crystal	symmetry	case	theory	remark	result
monoclinic BGd$_{5}$O$_{13}$Si$_{2}$	Pm, no. 6	-	DFT-r2SCAN	the magnetic order is undecided	largest local moment 6.88 μ_B; net magnetization 0.32 T; energy advantage of parallel spin alignment over the best alternative arrangement -1 meV per magnetic atom
orthorhombic NiSi$_{3}$Th$_{2}$	Fmmm, no. 69	-	DFT-r2SCAN	-	net magnetization 0.0 μ_B/atom
orthorhombic AuK$_{2}$Sb	Cmcm, no. 63	interstitial H atom	r2SCAN+rVV10, against HSE06's band edges	-	E$_{f}$(H_i⁺, E$_{F}$ = E$_{VBM}$) 0.75 eV
hexagonal Hf$_{5}$NiSb$_{3}$	P6$_{3}$/mcm, no. 193	-	DFT-PBEsol	-	atomic volume 20 Å3/atom
Sr6Ca7	R-3m	-	DFT-r2SCAN	-	atomic volume 51 Å3/atom
RbBiS2	R-3m	-	r2SCAN+rVV10	-	shear modulus G 25 GPa; Young's modulus of elasticity 63 GPa
hexagonal NPdTi$_{2}$	P6$_{3}$/mmc, no. 194	(10$\bar{1}$1) surface	DFT-r2SCAN	-	surface formation energy 2.0 J m⁻²
monoclinic Ga$_{4}$O$_{8}$Si	C2/m, no. 12	-	DFT-HSE06	-	net magnetization 0.0 μ_B/atom
tetragonal GaGe$_{3}$Ni$_{2}$	P$\bar{4}$m2, no. 115	-	DFT-r2SCAN	-	heat of formation -0.2 eV per atom
triclinic GeO$_{3}$Sr	P$\bar{1}$, no. 2	(001) surface	DFT-r2SCAN	-	surface formation energy 0.5 J m⁻²
monoclinic C$_{3}$Cr$_{2}$Ta$_{2}$	C2/m, no. 12	(31$\bar{1}$) surface	BEEF-vdW, on RPBE's structures	-	ΔE$_{ads}$ of H* (DFT, BEEF-vdW) -0.54 eV
orthorhombic Ag$_{2}$Pd$_{6}$S	Cmmm, no. 65	-	DFT-HSE06	-	calculated VBM–CBM gap 0.0 eV